First-principles data

| Crystal | Case | Method | Remark | Result |
|---|---|---|---|---|
| Cl on O's site in amorphous Ga-Zn oxide (Ga:Zn = 5:1) | at an O site originally bonded to Ga at 1.81 Å, Ga at 1.92 Å, Zn at 2.02 Å, Fermi level at the conduction band minimum, against ½Cl2 and ½O2 | DD-PBE0 | a learned potential made the glass; not checked against measurements; one site in one model; the ion has left its site, so it's more like an interstitial near a neutral vacancy; includes a lasting rearrangement of the glass | formation energy of the defect in the -1 charge state 2.69 eV |
| reaction between adsorbed Al(CH$_{3}$CH(CH$_{2}$)CH$_{3}$)3Cl and adsorbed RuCl(CO)$_{3}$ that produces adsorbed Al(CH$_{3}$CH(CH$_{2}$)CH$_{3}$)2Cl and adsorbed Ru(CH$_{3}$CH(CH$_{2}$)CH$_{3}$)Cl(CO)$_{3}$ on RuAl(110) terminated by aluminum and ruthenium | - | r2SCAN+rVV10//rev-vdW-DF2 | this method puts whole depositions too far uphill; a ligand is bound by another atom than usual; the slab's lower magnetic state isn't used | reaction energy at infinite separation of the adsorbed species -1.21 eV |